{"formula": "Ni–ligand bond scission in Ni(CH₃N(CH₂)CH₂CH₂N(CH₃)CH₃)* forming Ni* and CH₃N(CH₂)CH₂CH₂N(CH₃)CH₃* on Ni₂Al₃(101̄1) with Al termination", "xc": "rev-vdW-DF2", "remark": "the surface itself rearranges", "Ni-N bond length in the transition state (breaking bond) [Å]": 2.76, "imaginary frequency of the transition state (magnitude, rigid slab) [1/cm]": 88, "q_Bader(ads) at the TS [e]": -2.44, "ZPE correction to E_a,fwd [eV]": -0.02}